CoFeLa2N2Sn2 (P-4m2) | DFT-r2SCAN (remark: doubtful: it includes the strain energy of another functional's geometry) | energy of mixing from LaCoSnN and LaFeSnN in the P4/nmm structure: -2.948 meV/atom